Computed values

[GGA-PBEsol] Ca4H6BrCl [C2/m], -1.5% uniaxial strain along [010]: volume per atom = 13.9 Å3/atom
[r2SCAN+D3(BJ)] K2SI3Br3 [Fmm2]: CBM effective mass = 0.31 m_0
[PET-OMat-S (machine-learned potential)] Ni7Ag [Fm-3m]: lowest zone-center optical phonon frequency (negative if imaginary) = 107.8 cm⁻¹
[SCAN+rVV10] GeBiSbSe4, freestanding sheet (remark: doubtful: it includes the strain energy of another functional's geometry): heat of formation = -0.19 eV atom⁻¹